Calculations on PdPb2 [I4/mcm, No. 140] with r2SCAN0 yield a length of lattice vector a of 6.804 angstrom and a c-axis length of 5.996 angstrom. Measurements on it find a = 6.849, c = 5.833 Å (CuAl2 type, X-ray diffraction).